DFT results

Formula  Space group  Case  Theory  Remark  Result
tetragonal Ga₂Ru₂YB  P4/mmm, #123  substitutional Co impurity at the Ru site (CoRu), 1 in 8  HSE06 hybrid DFT  -  density of states within about 0.4 eV of the Fermi energy 0.248 states/eV per atom
tetragonal PdBaN  P4₂/mmc, #131  substitutional C impurity at the N site (CN), 1 in 8  DFT (PBEsol)  -  density of states within about 0.4 eV of the Fermi energy 0.395 states/eV per atom
YSi2  P6/mmm  -  HISS  -  density of states within about 0.4 eV of the Fermi energy 0.461 states/eV per atom
orthorhombic Pt₇HfCa₂P₃  F222, #22  -  HSE06 hybrid DFT  -  density of states within about 0.4 eV of the Fermi energy 0.259 states/eV per atom
tetragonal Pd₄ScLa₂Sb₃  P4̄m2, #115  substitutional Ag impurity at the Pd site (AgPd) (site 2 of 3), 25% Ag  vdW-DF-cx  -  density of states within about 0.4 eV of the Fermi energy 0.481 states/eV per atom
monoclinic V₆PdPtSiGe₃  Pm, #6  -  r2SCAN meta-GGA  -  density of states within about 0.4 eV of the Fermi energy 0.680 states/eV per atom; mixing energy relative to PtPdV₆Si₄ and PtPdV₆Ge₄ in the Pm structure -0.929 meV per atom
Ge3Si2C  Cm  -  MS2  -  density of states within about 0.4 eV of the Fermi energy 0.065 states/eV per atom
trigonal TaZrSe₂Te₂  P3̄m1, #164  neutral antisite Ta on the Te sublattice (TaTe), 24-atom cell  r2SCAN+D3(BJ)  -  density of states within about 0.4 eV of the Fermi energy 0.429 states/eV per atom
tetragonal CuTi₃  P4/mmm, #123  neutral vacancy on the Ti sublattice (VTi) (next to 4 Cu and 8 Ti), 32-atom cell  r2SCAN meta-GGA  doubtful: the average over energy may be far from the value at the Fermi level itself, and can even change the other way  density of states within about 0.4 eV of the Fermi energy 0.973 states/eV per atom
monoclinic CrVTi₄N₆  C2/m, #12  -  DFT-LDA  doubtful  density of states within about 0.4 eV of the Fermi energy 0.561 states/eV per atom; spin polarisation of the electronic states near the Fermi level 3.70 %; highest spin magnetic moment among all atomic sites 1.986 μ_B
hexagonal InZnZr₄C₂  P6̄m2, #187  -  r2SCAN+SOC  -  density of states within about 0.4 eV of the Fermi energy 0.519 states/eV per atom
monoclinic Nb₄Se₃S₃  Pm, #6  -  LAK  -  density of states within about 0.4 eV of the Fermi energy 0.445 states/eV per atom
orthorhombic PdCrAs  Pnma, #62  -  HSE06 hybrid DFT  -  density of states within about 0.4 eV of the Fermi energy 0.233 states/eV per atom; spin polarisation of the electronic states near the Fermi level 14.51 %; highest spin magnetic moment among all atomic sites 3.541 μ_B
monoclinic Ni₅PtGeSi₅  Pm, #6  -  r2SCAN+rVV10  -  density of states within about 0.4 eV of the Fermi energy 0.262 states/eV per atom
hexagonal Co₂Ta₉S₆  P6̄2m, #189  -  OFR2  -  density of states within about 0.4 eV of the Fermi energy 0.525 states/eV per atom
orthorhombic NiMo₃B₃  Cmcm, #63  substitutional Nb impurity at the Mo site (NbMo) (15-fold site), 1 in 18  HSE06 hybrid DFT  -  density of states within about 0.4 eV of the Fermi energy 0.265 states/eV per atom
TaSe3  P21/m  -  HSE06 hybrid DFT  -  density of states within about 0.4 eV of the Fermi energy 0.120 states/eV per atom
rhombohedral Ga₂CuAu₄Sr  R3̄m, #166  substitutional Cd impurity at the Cu site (CdCu), 1 in 4  HSE06 hybrid DFT  -  density of states within about 0.4 eV of the Fermi energy 0.298 states/eV per atom
Sr2Pd2Zn3  C2/m  neutral B interstitial, 28-atom cell  HSE06 hybrid DFT  -  density of states within about 0.4 eV of the Fermi energy 0.355 states/eV per atom
tetragonal Ga₂Rh₃V  P4/mmm, #123  substitutional In impurity at the Ga site (In_Ga), 1 in 8  HSEsol  -  density of states within about 0.4 eV of the Fermi energy 0.390 states/eV per atom
In4Ga3Te6Se  P-1  neutral In interstitial, 28-atom cell  HSE06 hybrid DFT  -  density of states within about 0.4 eV of the Fermi energy 0.357 states/eV per atom
Au7Ag3  C2/m  -  r2SCAN+SOC  -  density of states within about 0.4 eV of the Fermi energy 0.266 states/eV per atom
orthorhombic Ag₂TeS  Cmc2₁, #36  neutral H at an interstitial site (Hᵢ), 32-atom cell  r2SCAN meta-GGA  -  density of states within about 0.4 eV of the Fermi energy 0.168 states/eV per atom
tetragonal Ga₄Pd₃Ba  P4/mmm, #123  neutral vacancy on the Ba sublattice (VBa), 32-atom cell  HSE06 hybrid DFT  -  density of states within about 0.4 eV of the Fermi energy 0.385 states/eV per atom
D019 InTi₃  -  substitutional Bi impurity at the Ti site (BiTi), 1 in 18  LAK  doubtful: the average over energy may be far from the value at the Fermi level itself, and can even change the other way  density of states within about 0.4 eV of the Fermi energy 1.041 states/eV per atom
fluorite-type Al₂Pt  -  substitutional Si impurity at the Pt site (SiPt), 1 in 8  LAK  -  density of states within about 0.4 eV of the Fermi energy 0.314 states/eV per atom
orthorhombic CuPdRhTi  Pmmm, #47  neutral antisite Pd on the Ti sublattice (PdTi), 32-atom cell  r2SCAN+SOC  -  density of states within about 0.4 eV of the Fermi energy 0.372 states/eV per atom
tetragonal Zn₂Co₂Ir₂TiHf  P4̄m2, #115  neutral vacancy on the Ir sublattice (VIr), 32-atom cell  N12  -  density of states within about 0.4 eV of the Fermi energy 0.449 states/eV per atom
Ta5MoMn2Ga4C4  Cm  far pair  DFT (PBEsol)  -  density of states within about 0.4 eV of the Fermi energy 0.489 states/eV per atom; spin polarisation of the electronic states near the Fermi level -3.49 %; total magnetic moment per cell 5.835 μ_B; highest spin magnetic moment among all atomic sites 1.554 μ_B
tetragonal Ir₅Sc₂B₂Si  P4/mbm, #127  -  optB88-vdW  -  density of states within about 0.4 eV of the Fermi energy 0.259 states/eV per atom
D03 GaFe₃  Fm3̄m, #225  substitutional Si impurity at the Fe site (SiFe) (next to 8 Fe), 8.33% Si  TM  -  density of states within about 0.4 eV of the Fermi energy 0.925 states/eV per atom; spin polarisation of the electronic states near the Fermi level -27.71 %; total magnetic moment per cell 19.48 μ_B; highest spin magnetic moment among all atomic sites 2.503 μ_B
trigonal Ga₂CuZr₆  P31m, #157  substitutional Sn impurity at the Ga site (SnGa), 1 in 12  optPBE-vdW  -  density of states within about 0.4 eV of the Fermi energy 1.151 states/eV per atom